At the r²SCAN+rVV10 level, amorphous Al0.56Hf0.29La0.15OxNy (N/(N+O) = 0.13) (remark: a learned potential made the glass) shows an average Born effective charge of Al of 2.80 e, an average Born effective charge of Hf of 4.53 e, an average Born effective charge of La of 4.15 e, an average Born effective charge of N of -2.64 e and an average Born effective charge of O of -2.22 e.

At the r²SCAN+rVV10 level, amorphous Si0.88Mg0.12OxNy (N/(N+O) = 0.59) (remark: a learned potential made the glass) shows an average Born effective charge of Mg of 2.14 e, an average Born effective charge of N of -2.26 e, an average Born effective charge of O of -1.92 e and an average Born effective charge of Si of 3.21 e.

According to r²SCAN+rVV10, amorphous Ti51Bi40Nb9 oxide (remark: a learned potential made the glass) has an average Born effective charge of Bi of 4.59 e, an average Born effective charge of Nb of 6.23 e, an average Born effective charge of O of -2.73 e and an average Born effective charge of Ti of 5.12 e.

At the r²SCAN+rVV10 level, amorphous Ta2O5-TiO2-Nb2O5-SiO2 (39 mol% Ta2O5, 11.8 mol% SiO2 and 8.1 mol% Nb2O5, balance TiO2) (remark: a learned potential made the glass) shows an average Born effective charge of Nb of 6.52 e, an average Born effective charge of O of -2.50 e, an average Born effective charge of Si of 4.17 e, an average Born effective charge of Ta of 6.42 e and an average Born effective charge of Ti of 4.98 e.

According to r²SCAN+rVV10, amorphous Al0.74B0.26O1.5 (remark: a learned potential made the glass) has an average Born effective charge of Al of 2.79 e, an average Born effective charge of B of 2.24 e and an average Born effective charge of O of -1.76 e.

According to r²SCAN+rVV10, amorphous In0.91Mg0.09O1.455 (remark: a learned potential made the glass) has an average Born effective charge of In of 3.24 e, an average Born effective charge of Mg of 2.08 e and an average Born effective charge of O of -2.16 e.

At the r²SCAN+rVV10 level, amorphous Ta0.88Sc0.12O2.38 (remark: a learned potential made the glass) shows an average Born effective charge of O of -2.45 e, an average Born effective charge of Sc of 4.15 e and an average Born effective charge of Ta of 6.06 e.

At the r²SCAN+rVV10 level, amorphous SiOxNy (N/(N+O) = 0.38) (remark: a learned potential made the glass; the cells have voids) shows an average Born effective charge of N of -2.14 e, an average Born effective charge of O of -1.80 e and an average Born effective charge of Si of 3.24 e.

According to r²SCAN+rVV10, amorphous Si70Ba20La10 oxynitride with 16% N (remark: a learned potential made the glass) has an average Born effective charge of Ba of 2.68 e, an average Born effective charge of La of 3.88 e, an average Born effective charge of N of -2.21 e, an average Born effective charge of O of -1.89 e and an average Born effective charge of Si of 3.19 e.

According to r²SCAN+rVV10, amorphous Al0.78La0.22O1.5 (remark: a learned potential made the glass) has an average Born effective charge of Al of 2.71 e, an average Born effective charge of La of 3.94 e and an average Born effective charge of O of -1.99 e.

According to r²SCAN+rVV10, amorphous HfO2-Al2O3-La2O3-SiO2 (29.1 mol% Al2O3, 6.6 mol% SiO2 and 3.3 mol% La2O3, balance HfO2) (remark: a learned potential made the glass) has an average Born effective charge of Al of 2.93 e, an average Born effective charge of Hf of 4.74 e, an average Born effective charge of La of 4.21 e, an average Born effective charge of O of -2.19 e and an average Born effective charge of Si of 3.46 e.

At the r²SCAN+rVV10 level, amorphous Ge22Sb10Se39Te29 (remark: a learned potential made the glass) shows an average Born effective charge of Ge of 2.41 e, an average Born effective charge of Sb of 2.87 e, an average Born effective charge of Se of -1.55 e and an average Born effective charge of Te of -0.70 e.

At the r²SCAN+rVV10 level, amorphous MgO-ZnO-Ga2O3-HfO2 (32.8 mol% ZnO, 21.5 mol% HfO2 and 13 mol% Ga2O3, balance MgO) (remark: a learned potential made the glass) shows an average Born effective charge of Ga of 2.83 e, an average Born effective charge of Hf of 4.64 e, an average Born effective charge of Mg of 2.07 e, an average Born effective charge of O of -2.09 e and an average Born effective charge of Zn of 2.06 e.

According to r²SCAN+rVV10, amorphous Si0.69Mg0.31OxNy (N/(N+O) = 0.64) (remark: a learned potential made the glass) has an average Born effective charge of Mg of 2.09 e, an average Born effective charge of N of -2.33 e, an average Born effective charge of O of -1.98 e and an average Born effective charge of Si of 3.13 e.

According to r²SCAN+rVV10, amorphous Si0.66B0.27Ca0.07OxNy (N/(N+O) = 0.19) (remark: a learned potential made the glass) has an average Born effective charge of B of 2.16 e, an average Born effective charge of Ca of 2.37 e, an average Born effective charge of N of -2.01 e, an average Born effective charge of O of -1.69 e and an average Born effective charge of Si of 3.22 e.

According to r²SCAN+rVV10, amorphous Si72Zr21Al7 oxynitride with 72% N (remark: a learned potential made the glass) has an average Born effective charge of Al of 2.82 e, an average Born effective charge of N of -2.57 e, an average Born effective charge of O of -2.18 e, an average Born effective charge of Si of 3.33 e and an average Born effective charge of Zr of 4.53 e.

At the r²SCAN+rVV10 level, amorphous Sn54Ga23In14Zn9 oxide (remark: a learned potential made the glass) shows an average Born effective charge of Ga of 3.12 e, an average Born effective charge of In of 3.35 e, an average Born effective charge of O of -2.08 e, an average Born effective charge of Sn of 4.05 e and an average Born effective charge of Zn of 2.23 e.

At the r²SCAN+rVV10 level, amorphous Ge13Se56S31 (remark: a learned potential made the glass) shows an average Born effective charge of Ge of 2.43 e, an average Born effective charge of S of -0.66 e and an average Born effective charge of Se of -0.19 e.

At the r²SCAN+rVV10 level, amorphous Se40Si29Te31 (remark: a learned potential made the glass) shows an average Born effective charge of Se of -1.25 e, an average Born effective charge of Si of 2.11 e and an average Born effective charge of Te of -0.38 e.

According to r²SCAN+rVV10, amorphous Si0.61Y0.39OxNy (N/(N+O) = 0.2) (remark: a learned potential made the glass) has an average Born effective charge of N of -2.31 e, an average Born effective charge of O of -1.99 e, an average Born effective charge of Si of 3.19 e and an average Born effective charge of Y of 3.66 e.

At the r²SCAN+rVV10 level, amorphous Zr64Lu18La13Hf5 oxide (remark: a learned potential made the glass) shows an average Born effective charge of Hf of 4.74 e, an average Born effective charge of La of 4.27 e, an average Born effective charge of Lu of 3.80 e, an average Born effective charge of O of -2.53 e and an average Born effective charge of Zr of 5.00 e.

According to r²SCAN+rVV10, amorphous Si0.81Al0.19O1.905 (remark: a learned potential made the glass) has an average Born effective charge of Al of 2.61 e, an average Born effective charge of O of -1.62 e and an average Born effective charge of Si of 3.20 e.

At the r²SCAN+rVV10 level, amorphous Ge17Se74Te9 (remark: a learned potential made the glass) shows an average Born effective charge of Ge of 2.40 e, an average Born effective charge of Se of -0.65 e and an average Born effective charge of Te of 0.74 e.

According to r²SCAN+rVV10, amorphous La2O3/TiO2-doped HfO2 (11.7 mol% La2O3 and 6.7 mol% TiO2) (remark: a learned potential made the glass) has an average Born effective charge of Hf of 4.91 e, an average Born effective charge of La of 4.33 e, an average Born effective charge of O of -2.51 e and an average Born effective charge of Ti of 4.53 e.

At the r²SCAN+rVV10 level, amorphous Si34Te66 (remark: a learned potential made the glass) shows an average Born effective charge of Si of 1.65 e and an average Born effective charge of Te of -0.85 e.

At the r²SCAN+rVV10 level, amorphous Si0.58Al0.15B0.14Sr0.13OxNy (N/(N+O) = 0.58) (remark: a learned potential made the glass) shows an average Born effective charge of Al of 2.71 e, an average Born effective charge of B of 1.94 e, an average Born effective charge of N of -2.25 e, an average Born effective charge of O of -1.92 e, an average Born effective charge of Si of 3.12 e and an average Born effective charge of Sr of 2.52 e.

At the r²SCAN+rVV10 level, amorphous SiO2-Al2O3 (30.7 mol% Al2O3, balance SiO2) (remark: a learned potential made the glass) shows an average Born effective charge of Al of 2.69 e, an average Born effective charge of O of -1.67 e and an average Born effective charge of Si of 3.15 e.

According to r²SCAN+rVV10, amorphous In0.51Zn0.49O1.255 (remark: a learned potential made the glass) has an average Born effective charge of In of 3.18 e, an average Born effective charge of O of -2.12 e and an average Born effective charge of Zn of 2.12 e.

According to r²SCAN+rVV10, amorphous In2O3-ZnO-WO3-SnO2 (24.2 mol% WO3, 23 mol% SnO2 and 21.2 mol% In2O3, balance ZnO) (remark: a learned potential made the glass) has an average Born effective charge of In of 3.44 e, an average Born effective charge of O of -2.08 e, an average Born effective charge of Sn of 4.11 e, an average Born effective charge of W of 5.42 e and an average Born effective charge of Zn of 2.27 e.

At the r²SCAN+rVV10 level, amorphous Nb0.78Ga0.15Ti0.07O2.315 (remark: a learned potential made the glass; the cells have voids) shows an average Born effective charge of Ga of 3.60 e, an average Born effective charge of Nb of 6.15 e, an average Born effective charge of O of -2.46 e and an average Born effective charge of Ti of 4.95 e.

According to r²SCAN+rVV10, amorphous Ge43Se40Si17 (remark: a learned potential made the glass) has an average Born effective charge of Ge of 0.98 e, an average Born effective charge of Se of -1.73 e and an average Born effective charge of Si of 1.66 e.

At the r²SCAN+rVV10 level, amorphous Hf0.7Al0.3OxNy (N/(N+O) = 0.32) (remark: a learned potential made the glass) shows an average Born effective charge of Al of 2.97 e, an average Born effective charge of Hf of 4.77 e, an average Born effective charge of N of -3.04 e and an average Born effective charge of O of -2.46 e.